Relaxed structures from a DFT study of Mo substituting for Ru at the coincidence interface of RuAl(110) with Ta-terminated WC-type TaN(0001)

They can include metastable forms and reference structures, such as a clean host or a free molecule. Learned potentials proposed many of the starting structures, and made any amorphous part.

A slab (Al72MoN60Ru71Ta80), relaxed in r2SCAN with the first 64 atoms held:
284
Lattice="5.9655 8.4365 0 -11.931 8.4365 0 0 0 34.61" pbc="T T F"
N -7.121 5.087 13.635
N -4.138 9.305 13.635
N 0.288 2.91 13.717
N -2.124 4.574 13.695
N 0.577 5.854 13.723
N -4.454 6.329 13.667
N -9.497 6.762 13.686
N 3.271 7.128 13.717
N -1.829 7.568 13.686
N -6.803 8.029 13.68
N 0.858 8.792 13.695
N -9.223 9.69 13.701
N 3.56 10.072 13.723
N -1.472 10.547 13.667
N -6.514 10.981 13.686
N 1.154 11.786 13.686
N -3.82 12.247 13.68
N -8.938 12.615 13.714
N -6.24 13.908 13.701
N -5.955 16.833 13.714
Ta -5.48 4.962 15.148
Ta -7.744 6.663 15.117
Ta -5.074 7.925 15.134
Ta -2.498 9.18 15.148
Ta -4.761 10.881 15.117
Ta -2.091 12.143 15.134
Ta -0.699 1.495 15.214
Ta -3.192 3.158 15.166
Ta -0.463 4.375 15.161
Ta 2.284 5.713 15.214
Ta -2.798 6.119 15.161
Ta -0.21 7.376 15.166
Ta -10.173 8.265 15.16
Ta 2.52 8.593 15.161
Ta -7.499 9.578 15.185
Ta 0.185 10.337 15.161
Ta -9.926 11.238 15.174
Ta -7.19 12.484 15.16
Ta -4.517 13.796 15.185
Ta -6.944 15.456 15.174
Ru -2.602 7.623 17.318
Ru 0.381 11.841 17.318
Ru 0.407 3.446 17.375
Ru -8.766 7.546 17.354
Ru -5.931 7.513 17.41
Ru 3.39 7.664 17.375
Ru -2.948 11.731 17.41
Ru -5.783 11.764 17.354
Ru -8.652 11.877 17.371
Ru -5.669 16.095 17.371
Ru -2.416 3.528 17.461
Ru 0.566 7.746 17.461
Al -7.264 5.331 17.554
Al -4.137 5.532 17.618
Al -1.043 5.674 17.604
Al -4.282 9.549 17.554
Al -10.13 9.738 17.606
Al -1.155 9.75 17.618
Al 1.939 9.892 17.604
Al -7.148 13.956 17.606
Al -1.139 1.342 17.839
Al 1.844 5.56 17.839
Al -7.227 9.692 17.823
Al -4.244 13.91 17.823
Mo -5.996 16.808 4.601
Ta -0.689 1.513 6.522
Ta -3.089 3.217 6.51
Ta -0.391 4.49 6.514
Ta -5.459 4.9 6.498
Ta 2.273 5.725 6.516
Ta -2.775 6.164 6.505
Ta -7.834 6.581 6.498
Ta -0.085 7.436 6.513
Ta -5.16 7.856 6.498
Ta -10.247 8.277 6.515
Ta 2.624 8.691 6.508
Ta -2.472 9.123 6.5
Ta -7.536 9.552 6.503
Ta 0.216 10.376 6.505
Ta -4.857 10.821 6.501
Ta -9.959 11.199 6.512
Ta -2.185 12.08 6.497
Ta -7.263 12.474 6.509
Ta -4.581 13.794 6.497
Ta -6.956 15.446 6.529
N 0.325 2.947 8.001
N -2.083 4.618 7.98
N 0.601 5.879 7.986
N -4.464 6.309 7.968
N 3.257 7.156 8.002
N -1.781 7.573 7.972
N -6.846 8.001 7.968
N 0.898 8.833 7.97
N -4.163 9.266 7.964
N -9.23 9.712 7.995
N 3.556 10.088 7.999
N -1.481 10.526 7.965
N -6.554 10.951 7.974
N 1.202 11.789 7.974
N -3.866 12.216 7.959
N -8.944 12.633 7.978
N -1.183 13.483 7.966
N -6.239 13.879 7.995
N -3.571 15.14 7.986
N -5.961 16.851 8.001
Ta -0.693 1.526 9.404
Ta -3.076 3.208 9.39
Ta -0.392 4.474 9.396
Ta -5.457 4.905 9.373
Ta 2.293 5.745 9.399
Ta -2.774 6.167 9.38
Ta -7.843 6.598 9.373
Ta -0.094 7.428 9.389
Ta -5.156 7.863 9.371
Ta -10.229 8.281 9.394
Ta 2.585 8.692 9.396
Ta -2.473 9.124 9.373
Ta -7.545 9.551 9.384
Ta 0.207 10.385 9.379
Ta -4.858 10.816 9.373
Ta -9.933 11.234 9.398
Ta -2.173 12.08 9.37
Ta -7.247 12.501 9.389
Ta -4.56 13.764 9.383
Ta -6.955 15.445 9.403
N 0.299 2.923 10.85
N -2.087 4.61 10.835
N -7.142 5.054 10.811
N 0.599 5.873 10.843
N -4.462 6.313 10.817
N -1.785 7.57 10.825
N -6.843 8.013 10.82
N 0.895 8.828 10.835
N -4.159 9.273 10.811
N -9.23 9.688 10.84
N 3.581 10.091 10.846
N -1.479 10.532 10.816
N -6.55 10.956 10.827
N 1.198 11.788 10.825
N -3.861 12.231 10.819
N -8.943 12.635 10.847
N -6.249 13.904 10.841
N -3.567 15.173 10.83
N -5.96 16.854 10.846
N 3.28 7.14 10.85
Ta -7.831 6.614 12.249
Ta -4.848 10.832 12.249
Ta -2.163 12.094 12.249
Ta -0.701 1.512 12.302
Ta -3.09 3.195 12.277
Ta -0.406 4.463 12.286
Ta -5.453 4.913 12.255
Ta 2.282 5.729 12.302
Ta -2.782 6.158 12.267
Ta -0.107 7.413 12.277
Ta -5.145 7.876 12.25
Ta -10.227 8.287 12.276
Ta 2.576 8.681 12.286
Ta -2.47 9.131 12.255
Ta -7.533 9.563 12.28
Ta 0.201 10.377 12.266
Ta -9.938 11.224 12.286
Ta -7.244 12.505 12.276
Ta -4.55 13.781 12.28
Ta -6.955 15.442 12.285
Al -4.139 3.452 19.611
Ru -5.681 5.508 19.606
Ru -2.643 5.548 19.638
Al -4.178 7.596 19.602
Al -1.154 7.671 19.612
Ru -2.698 9.725 19.608
Ru 0.341 9.766 19.635
Al -1.192 11.814 19.601
Ru 0.362 1.301 19.727
Al -1.115 3.433 19.715
Al 1.817 3.441 19.676
Ru 3.345 5.519 19.729
Ru 0.318 5.56 19.703
Al -10.143 7.587 19.671
Al -7.211 7.599 19.7
Al 1.869 7.651 19.714
Al 4.8 7.661 19.677
Ru -8.697 9.728 19.715
Ru -5.66 9.685 19.664
Ru 3.301 9.778 19.702
Al -7.159 11.804 19.671
Al -4.23 11.817 19.7
Ru -5.716 13.945 19.716
Ru -2.677 13.904 19.666
Ru -2.671 7.631 21.741
Al -1.181 9.741 21.745
Ru 0.314 11.85 21.742
Al -1.164 1.316 21.811
Ru -2.673 3.425 21.772
Ru 0.328 3.428 21.8
Al -7.133 5.506 21.783
Al -4.175 5.523 21.75
Al -1.18 5.534 21.796
Al 1.819 5.537 21.813
Ru -8.649 7.609 21.791
Ru -5.654 7.616 21.764
Ru 0.312 7.646 21.772
Ru 3.311 7.645 21.798
Al -10.131 9.734 21.85
Al -7.149 9.719 21.794
Al -4.163 9.724 21.779
Al 1.795 9.751 21.798
Ru -8.638 11.841 21.791
Ru -5.667 11.824 21.792
Ru -2.669 11.835 21.764
Al -4.174 13.936 21.79
Ru -5.654 16.057 21.793
Al -7.149 13.95 21.853
Ru 0.308 1.306 23.925
Al -4.173 3.417 23.878
Al -1.178 3.419 23.886
Al 1.812 3.409 23.904
Ru -5.649 5.519 23.916
Ru -2.677 5.523 23.882
Ru 0.321 5.527 23.907
Ru 3.291 5.524 23.934
Al -10.133 7.627 23.9
Al -7.139 7.614 23.891
Al -4.163 7.627 23.874
Al -1.183 7.631 23.869
Al 1.805 7.64 23.887
Al 4.79 7.632 23.904
Ru -8.628 9.73 23.916
Ru -5.657 9.731 23.901
Ru -2.665 9.737 23.882
Ru 0.304 9.74 23.893
Ru 3.295 9.747 23.902
Al -7.151 11.843 23.9
Al -4.163 11.836 23.882
Al -1.17 11.852 23.875
Ru -2.677 13.947 23.889
Ru -5.652 13.951 23.921
Al -1.186 1.305 26.012
Ru -2.67 3.422 25.976
Ru 0.313 3.414 25.99
Al -7.16 5.518 25.987
Al -4.149 5.521 25.989
Al -1.173 5.525 25.984
Al 1.798 5.524 26.034
Ru -8.638 7.618 25.985
Ru -5.655 7.62 26.034
Ru -2.671 7.623 25.97
Ru 0.314 7.637 25.976
Ru 3.296 7.632 25.994
Al -10.124 9.737 26.014
Al -7.157 9.74 26.015
Al -4.148 9.741 25.999
Al -1.194 9.734 26.001
Al 1.818 9.737 26.002
Ru -8.638 11.848 26.001
Ru -5.657 11.84 25.985
Ru -2.668 11.85 25.974
Ru 0.315 11.852 26.029
Al -7.141 13.954 26.037
Al -4.166 13.952 25.998
Ru -5.656 16.067 25.998
Ru 0.309 1.3 28.104
Al -4.092 3.371 28.052
Al -1.179 3.387 28.066
Al 1.787 3.429 28.084
Ru -2.635 5.528 28.063
Ru 0.285 5.526 28.105
Ru 3.292 5.519 28.122
Al 1.791 7.622 28.075
Al 4.797 7.606 28.085
Al -10.129 7.65 28.075
Al -7.213 7.67 28.058
Al -4.109 7.661 28.051
Al -1.164 7.666 28.06
Ru -5.66 9.706 28.089
Ru -2.671 9.737 28.107
Ru 3.309 9.712 28.107
Ru -8.653 9.763 28.114
Ru 0.324 9.768 28.084
Al -4.175 11.812 28.064
Al -1.227 11.813 28.052
Al -7.134 11.852 28.083
Ru -5.629 13.949 28.112
Ru -2.701 13.945 28.069

A slab (Al72MoN60Ru71Ta80), relaxed in r2SCAN with the first 64 atoms held:
284
Lattice="5.9655 8.4365 0 -11.931 8.4365 0 0 0 34.61" pbc="T T F"
N -7.121 5.087 13.635
N -4.138 9.305 13.635
N 0.288 2.91 13.717
N -2.124 4.574 13.695
N 0.577 5.854 13.723
N -4.454 6.329 13.667
N -9.497 6.762 13.686
N 3.271 7.128 13.717
N -1.829 7.568 13.686
N -6.803 8.029 13.68
N 0.858 8.792 13.695
N -9.223 9.69 13.701
N 3.56 10.072 13.723
N -1.472 10.547 13.667
N -6.514 10.981 13.686
N 1.154 11.786 13.686
N -3.82 12.247 13.68
N -8.938 12.615 13.714
N -6.24 13.908 13.701
N -5.955 16.833 13.714
Ta -5.48 4.962 15.148
Ta -7.744 6.663 15.117
Ta -5.074 7.925 15.134
Ta -2.498 9.18 15.148
Ta -4.761 10.881 15.117
Ta -2.091 12.143 15.134
Ta -0.699 1.495 15.214
Ta -3.192 3.158 15.166
Ta -0.463 4.375 15.161
Ta 2.284 5.713 15.214
Ta -2.798 6.119 15.161
Ta -0.21 7.376 15.166
Ta -10.173 8.265 15.16
Ta 2.52 8.593 15.161
Ta -7.499 9.578 15.185
Ta 0.185 10.337 15.161
Ta -9.926 11.238 15.174
Ta -7.19 12.484 15.16
Ta -4.517 13.796 15.185
Ta -6.944 15.456 15.174
Ru -2.602 7.623 17.318
Ru 0.381 11.841 17.318
Ru 0.407 3.446 17.375
Ru -8.766 7.546 17.354
Ru -5.931 7.513 17.41
Ru 3.39 7.664 17.375
Ru -2.948 11.731 17.41
Ru -5.783 11.764 17.354
Ru -8.652 11.877 17.371
Ru -5.669 16.095 17.371
Ru -2.416 3.528 17.461
Ru 0.566 7.746 17.461
Al -7.264 5.331 17.554
Al -4.137 5.532 17.618
Al -1.043 5.674 17.604
Al -4.282 9.549 17.554
Al -10.13 9.738 17.606
Al -1.155 9.75 17.618
Al 1.939 9.892 17.604
Al -7.148 13.956 17.606
Al -1.139 1.342 17.839
Al 1.844 5.56 17.839
Al -7.227 9.692 17.823
Al -4.244 13.91 17.823
Ta -0.691 1.522 6.522
Ta -3.074 3.207 6.514
Ta -0.391 4.473 6.52
Ta -5.459 4.899 6.502
Ta 2.291 5.741 6.522
Ta -2.775 6.161 6.508
Ta -7.848 6.593 6.503
Ta -0.091 7.425 6.514
Ta -5.162 7.855 6.5
Ta -10.237 8.279 6.515
Ta 2.591 8.691 6.52
Ta -2.476 9.117 6.502
Ta -7.552 9.546 6.509
Ta 0.208 10.379 6.508
Ta -4.865 10.811 6.503
Ta -9.939 11.228 6.521
Ta -2.179 12.074 6.5
Ta -7.254 12.497 6.515
Ta -4.569 13.764 6.509
Ta -6.956 15.446 6.521
N 0.303 2.928 7.991
N -2.081 4.614 7.983
N 0.602 5.879 7.989
N -4.464 6.308 7.97
N 3.286 7.146 7.991
N -1.781 7.57 7.976
N -6.851 8.002 7.971
N 0.902 8.832 7.983
N -4.166 9.265 7.968
N -9.24 9.685 7.984
N 3.585 10.097 7.989
N -1.481 10.527 7.97
N -6.555 10.953 7.977
N 1.202 11.788 7.976
N -3.868 12.22 7.971
N -8.943 12.634 7.989
N -1.183 13.483 7.968
N -6.258 13.903 7.984
N -3.572 15.171 7.977
N -5.961 16.852 7.989
Ta -0.691 1.524 9.401
Ta -3.075 3.209 9.39
Ta -0.392 4.474 9.397
Ta -5.456 4.905 9.374
Ta 2.292 5.742 9.401
Ta -2.774 6.166 9.381
Ta -7.841 6.6 9.374
Ta -0.092 7.428 9.39
Ta -5.157 7.863 9.372
Ta -10.232 8.282 9.391
Ta 2.591 8.692 9.397
Ta -2.473 9.124 9.374
Ta -7.545 9.551 9.384
Ta 0.209 10.384 9.381
Ta -4.859 10.818 9.374
Ta -9.936 11.23 9.397
Ta -2.174 12.081 9.372
Ta -7.249 12.5 9.391
Ta -4.562 13.769 9.384
Ta -6.953 15.448 9.397
N 0.299 2.922 10.847
N -2.086 4.61 10.835
N -7.142 5.055 10.812
N 0.6 5.873 10.844
N -4.462 6.313 10.817
N 3.282 7.14 10.847
N -1.784 7.57 10.825
N -6.844 8.014 10.819
N 0.896 8.828 10.835
N -4.16 9.273 10.812
N -9.232 9.688 10.838
N 3.583 10.091 10.844
N -1.479 10.532 10.817
N -6.551 10.957 10.828
N 1.199 11.788 10.825
N -3.861 12.232 10.819
N -8.943 12.635 10.845
N -6.249 13.906 10.838
N -3.568 15.175 10.828
N -5.96 16.853 10.845
Ta -7.831 6.614 12.25
Ta -4.848 10.832 12.25
Ta -0.7 1.511 12.303
Ta -3.09 3.194 12.278
Ta -0.406 4.463 12.286
Ta -5.453 4.913 12.256
Ta 2.282 5.729 12.303
Ta -2.781 6.158 12.267
Ta -0.107 7.413 12.278
Ta -5.145 7.876 12.25
Ta -10.227 8.287 12.277
Ta 2.577 8.681 12.286
Ta -2.47 9.131 12.256
Ta -7.533 9.563 12.28
Ta 0.201 10.377 12.267
Ta -9.938 11.224 12.286
Ta -2.162 12.094 12.25
Ta -7.244 12.506 12.277
Ta -4.55 13.781 12.28
Ta -6.955 15.442 12.286
Al -4.135 3.452 19.611
Ru -5.68 5.506 19.606
Ru -2.642 5.547 19.635
Al -4.179 7.597 19.596
Al -1.151 7.671 19.606
Ru -2.698 9.727 19.605
Ru 0.341 9.768 19.636
Al -1.196 11.816 19.601
Ru 0.363 1.303 19.73
Al -1.113 3.433 19.715
Al 1.821 3.444 19.686
Ru 3.345 5.522 19.728
Ru 0.32 5.557 19.703
Al -10.145 7.588 19.672
Al -7.214 7.6 19.695
Al 1.87 7.651 19.712
Al 4.801 7.661 19.681
Ru -8.699 9.729 19.714
Ru -5.663 9.689 19.665
Ru 3.301 9.776 19.702
Al -7.165 11.805 19.677
Al -4.231 11.819 19.698
Ru -5.717 13.947 19.716
Ru -2.679 13.906 19.664
Al -4.165 5.524 21.742
Ru -2.668 7.634 21.728
Al -1.182 9.744 21.742
Ru 0.315 11.852 21.737
Al -1.171 1.313 21.81
Ru -2.671 3.423 21.775
Ru 0.324 3.426 21.805
Al -7.144 5.506 21.777
Al -1.189 5.532 21.791
Al 1.825 5.53 21.82
Ru -8.646 7.613 21.785
Ru -5.657 7.614 21.758
Ru 0.313 7.644 21.767
Ru 3.304 7.644 21.798
Al -7.159 9.725 21.799
Al -4.157 9.725 21.768
Al 1.799 9.751 21.8
Ru -8.636 11.841 21.808
Ru -5.665 11.832 21.791
Ru -2.674 11.835 21.766
Al -4.164 13.943 21.789
Ru -5.653 16.06 21.793
Al -10.123 9.737 21.861
Al -7.157 13.953 21.862
Al -4.149 7.631 23.849
Ru 0.296 1.306 23.914
Al -4.17 3.411 23.87
Al -1.167 3.418 23.912
Al 1.8 3.411 23.917
Ru -5.647 5.521 23.884
Ru -2.68 5.519 23.889
Ru 0.302 5.531 23.892
Al -10.12 7.634 23.898
Al -7.146 7.626 23.88
Al -1.194 7.632 23.856
Al 1.803 7.635 23.888
Al 4.782 7.626 23.902
Ru -5.644 9.731 23.881
Ru -2.666 9.745 23.882
Ru 0.301 9.744 23.89
Ru 3.294 9.748 23.91
Al -7.138 11.848 23.912
Al -4.176 11.843 23.904
Al -1.173 11.852 23.864
Ru -2.67 13.95 23.899
Ru -5.635 13.954 23.907
Ru 3.287 5.493 23.973
Ru -8.626 9.765 23.963
Al -1.194 1.307 26.026
Ru -2.669 3.417 25.98
Ru 0.374 3.415 26.043
Al -7.155 5.515 25.996
Al -4.147 5.502 25.997
Al -1.18 5.522 25.999
Al 1.684 5.617 25.983
Ru -8.624 7.646 26.002
Ru -5.622 7.584 25.968
Ru -2.673 7.632 25.963
Ru 3.283 7.616 26.006
Ru 0.278 7.681 25.974
Al -7.029 9.647 25.973
Al -10.218 9.668 25.985
Al -4.164 9.743 25.992
Al 1.813 9.749 26.003
Al -1.2 9.762 25.997
Ru -5.717 11.848 26.04
Ru -2.675 11.848 25.974
Ru 0.31 11.85 25.975
Al -7.046 14.034 25.985
Al -4.148 13.956 26.019
Ru -5.651 16.07 25.995
Mo -8.633 11.852 26.385
Ru 3.281 5.236 27.961
Ru -8.619 10.028 27.959
Ru 0.268 1.245 28.132
Al -4.166 3.415 28.067
Al -1.229 3.391 28.082
Ru -5.66 5.527 28.079
Ru -2.667 5.526 28.095
Ru 0.265 5.548 28.124
Al -4.143 7.612 28.066
Al -1.204 7.65 28.069
Al 1.787 7.595 28.056
Al 4.743 7.579 28.073
Al -10.081 7.685 28.072
Al -7.129 7.671 28.051
Ru -5.606 9.716 28.117
Ru -2.681 9.737 28.092
Ru 0.313 9.736 28.081
Ru 3.272 9.71 28.119
Al -1.18 11.846 28.063
Al -4.112 11.874 28.078
Ru -5.606 14.018 28.13
Ru -2.646 13.99 28.113
Al 1.486 3.395 28.435
Al -6.825 11.87 28.437

A slab (Al72MoN60Ru71Ta80), relaxed in r2SCAN with the first 64 atoms held:
284
Lattice="5.9655 8.4365 0 -11.931 8.4365 0 0 0 34.61" pbc="T T F"
N -7.121 5.087 13.635
N -4.138 9.305 13.635
N 0.288 2.91 13.717
N -2.124 4.574 13.695
N 0.577 5.854 13.723
N -4.454 6.329 13.667
N -9.497 6.762 13.686
N 3.271 7.128 13.717
N -1.829 7.568 13.686
N -6.803 8.029 13.68
N 0.858 8.792 13.695
N -9.223 9.69 13.701
N 3.56 10.072 13.723
N -1.472 10.547 13.667
N -6.514 10.981 13.686
N 1.154 11.786 13.686
N -3.82 12.247 13.68
N -8.938 12.615 13.714
N -6.24 13.908 13.701
N -5.955 16.833 13.714
Ta -5.48 4.962 15.148
Ta -7.744 6.663 15.117
Ta -5.074 7.925 15.134
Ta -2.498 9.18 15.148
Ta -4.761 10.881 15.117
Ta -2.091 12.143 15.134
Ta -0.699 1.495 15.214
Ta -3.192 3.158 15.166
Ta -0.463 4.375 15.161
Ta 2.284 5.713 15.214
Ta -2.798 6.119 15.161
Ta -0.21 7.376 15.166
Ta -10.173 8.265 15.16
Ta 2.52 8.593 15.161
Ta -7.499 9.578 15.185
Ta 0.185 10.337 15.161
Ta -9.926 11.238 15.174
Ta -7.19 12.484 15.16
Ta -4.517 13.796 15.185
Ta -6.944 15.456 15.174
Ru -2.602 7.623 17.318
Ru 0.381 11.841 17.318
Ru 0.407 3.446 17.375
Ru -8.766 7.546 17.354
Ru -5.931 7.513 17.41
Ru 3.39 7.664 17.375
Ru -2.948 11.731 17.41
Ru -5.783 11.764 17.354
Ru -8.652 11.877 17.371
Ru -5.669 16.095 17.371
Ru -2.416 3.528 17.461
Ru 0.566 7.746 17.461
Al -7.264 5.331 17.554
Al -4.137 5.532 17.618
Al -1.043 5.674 17.604
Al -4.282 9.549 17.554
Al -10.13 9.738 17.606
Al -1.155 9.75 17.618
Al 1.939 9.892 17.604
Al -7.148 13.956 17.606
Al -1.139 1.342 17.839
Al 1.844 5.56 17.839
Al -7.227 9.692 17.823
Al -4.244 13.91 17.823
Ta -0.691 1.522 6.522
Ta -3.074 3.207 6.514
Ta -0.391 4.473 6.52
Ta -5.459 4.899 6.502
Ta 2.292 5.741 6.522
Ta -2.775 6.161 6.508
Ta -7.848 6.593 6.503
Ta -0.091 7.425 6.514
Ta -5.162 7.855 6.5
Ta -10.237 8.279 6.515
Ta 2.591 8.691 6.52
Ta -2.476 9.117 6.502
Ta -7.552 9.546 6.509
Ta 0.208 10.379 6.508
Ta -4.865 10.811 6.502
Ta -9.939 11.228 6.52
Ta -2.179 12.074 6.5
Ta -7.254 12.497 6.515
Ta -4.569 13.764 6.509
Ta -6.956 15.446 6.521
N 0.303 2.928 7.991
N -2.081 4.614 7.983
N 0.602 5.879 7.989
N -4.464 6.308 7.97
N 3.286 7.146 7.991
N -1.781 7.57 7.976
N -6.851 8.002 7.971
N 0.902 8.832 7.983
N -4.166 9.265 7.968
N -9.24 9.685 7.984
N 3.585 10.097 7.989
N -1.481 10.527 7.97
N -6.555 10.953 7.977
N 1.202 11.788 7.976
N -3.868 12.22 7.971
N -8.943 12.634 7.989
N -1.183 13.483 7.968
N -6.258 13.903 7.984
N -3.572 15.171 7.977
N -5.961 16.852 7.989
Ta -0.691 1.524 9.401
Ta -3.075 3.209 9.39
Ta -0.392 4.474 9.397
Ta -5.456 4.905 9.374
Ta 2.292 5.742 9.401
Ta -2.774 6.166 9.381
Ta -7.841 6.6 9.374
Ta -0.092 7.428 9.39
Ta -5.157 7.863 9.372
Ta -10.232 8.282 9.391
Ta 2.591 8.692 9.397
Ta -2.473 9.124 9.374
Ta -7.545 9.551 9.384
Ta 0.209 10.384 9.381
Ta -4.859 10.818 9.374
Ta -9.936 11.23 9.397
Ta -2.174 12.081 9.372
Ta -7.249 12.5 9.391
Ta -4.562 13.769 9.384
Ta -6.953 15.448 9.397
N 0.299 2.922 10.847
N -2.086 4.61 10.835
N -7.142 5.055 10.811
N 0.6 5.873 10.844
N -4.462 6.313 10.817
N 3.282 7.14 10.847
N -1.784 7.57 10.825
N -6.844 8.014 10.819
N 0.896 8.828 10.835
N -4.16 9.273 10.811
N -9.232 9.688 10.838
N 3.583 10.091 10.844
N -1.479 10.532 10.817
N -6.551 10.957 10.828
N 1.199 11.788 10.825
N -3.861 12.232 10.819
N -8.943 12.635 10.845
N -6.249 13.906 10.838
N -3.568 15.175 10.828
N -5.96 16.853 10.845
Ta -7.831 6.614 12.25
Ta -4.848 10.832 12.25
Ta -0.7 1.511 12.303
Ta -3.09 3.194 12.278
Ta -0.406 4.463 12.286
Ta -5.453 4.913 12.256
Ta 2.282 5.729 12.303
Ta -2.782 6.159 12.267
Ta -0.107 7.413 12.278
Ta -5.145 7.876 12.25
Ta -10.227 8.287 12.277
Ta 2.577 8.681 12.286
Ta -2.47 9.131 12.256
Ta -7.533 9.563 12.28
Ta 0.201 10.377 12.267
Ta -9.938 11.224 12.286
Ta -2.162 12.094 12.25
Ta -7.244 12.506 12.277
Ta -4.55 13.781 12.28
Ta -6.955 15.442 12.286
Al -4.143 3.451 19.616
Ru -5.681 5.509 19.6
Ru -2.646 5.548 19.635
Al -4.179 7.599 19.608
Al -1.156 7.671 19.613
Ru -2.698 9.727 19.609
Ru 0.338 9.763 19.637
Al -1.191 11.815 19.608
Ru 0.361 1.302 19.733
Al -1.113 3.435 19.715
Al 1.818 3.443 19.679
Ru 3.343 5.52 19.733
Ru 0.323 5.561 19.698
Al -10.144 7.588 19.672
Al -7.209 7.602 19.703
Al 1.869 7.654 19.716
Al 4.798 7.662 19.68
Ru -8.699 9.729 19.715
Ru -5.66 9.689 19.666
Ru 3.3 9.778 19.702
Al -7.162 11.804 19.673
Al -4.23 11.817 19.702
Ru -5.722 13.946 19.71
Ru -2.678 13.905 19.664
Al -4.181 5.525 21.74
Ru -2.665 7.63 21.743
Al -1.175 1.317 21.815
Ru -2.673 3.426 21.773
Ru 0.329 3.422 21.802
Al -7.129 5.506 21.771
Al -1.157 5.534 21.768
Al 1.816 5.534 21.822
Ru -8.651 7.608 21.792
Ru -5.655 7.621 21.774
Ru 0.314 7.645 21.773
Ru 3.305 7.641 21.805
Al -7.153 9.718 21.797
Al -4.158 9.723 21.788
Al -1.186 9.744 21.756
Al 1.795 9.753 21.802
Ru -8.635 11.846 21.798
Ru -5.673 11.825 21.792
Ru -2.676 11.838 21.767
Ru 0.314 11.847 21.753
Al -4.2 13.938 21.763
Ru -5.659 16.065 21.795
Al -10.122 9.735 21.854
Al -7.149 13.955 21.86
Ru -2.628 5.524 23.825
Ru -2.728 13.944 23.831
Ru 0.307 1.305 23.915
Al -4.171 3.419 23.889
Al -1.18 3.406 23.895
Al 1.81 3.408 23.91
Ru -5.651 5.519 23.899
Ru 0.315 5.524 23.916
Ru 3.29 5.523 23.946
Al -10.133 7.637 23.908
Al -7.145 7.611 23.899
Al -4.16 7.626 23.881
Al -1.176 7.646 23.883
Al 1.796 7.64 23.9
Al 4.79 7.632 23.91
Ru -8.621 9.732 23.928
Ru -5.663 9.706 23.921
Ru -2.667 9.737 23.901
Ru 3.284 9.743 23.914
Ru 0.309 9.762 23.914
Al -7.145 11.84 23.914
Al -4.174 11.819 23.896
Al -1.172 11.85 23.883
Ru -5.651 13.951 23.93
Al -7.334 5.514 25.814
Al -3.976 5.523 25.817
Al -1.173 1.294 26
Ru -2.677 3.392 26.005
Ru 0.298 3.416 25.994
Al -1.188 5.525 26.014
Al 1.787 5.524 26.046
Ru -8.634 7.646 26.013
Ru -2.678 7.65 25.992
Ru 0.305 7.632 25.989
Ru 3.295 7.627 26.001
Al -10.14 9.746 26.004
Al -7.131 9.736 26.04
Al -4.187 9.726 26.015
Al -1.158 9.747 26.017
Al 1.789 9.738 26.027
Ru -5.649 11.843 25.998
Ru -2.664 11.821 25.996
Ru -8.641 11.85 26.009
Al -4.154 13.949 26.028
Al -7.134 13.952 26.05
Ru -5.644 16.062 26.002
Ru -5.662 7.442 26.187
Ru 0.318 12.029 26.186
Mo -5.659 5.515 27.813
Ru 0.307 1.297 28.105
Al -1.195 3.423 28.087
Al 1.752 3.457 28.086
Ru -2.831 5.512 28.103
Ru 0.259 5.533 28.122
Ru 3.29 5.515 28.125
Al -10.116 7.611 28.096
Al -1.205 7.614 28.087
Al 1.794 7.614 28.09
Al 4.827 7.571 28.087
Ru -2.673 9.733 28.111
Ru 0.309 9.709 28.117
Ru 3.362 9.662 28.106
Ru -8.707 9.808 28.113
Ru -5.648 9.76 28.123
Al -7.138 11.856 28.098
Al -4.136 11.858 28.091
Ru -5.603 13.937 28.129
Ru -2.505 13.956 28.108
Al -4.047 3.244 28.176
Al -4.08 7.74 28.17
Al -7.261 7.792 28.18
Al -1.262 11.723 28.173
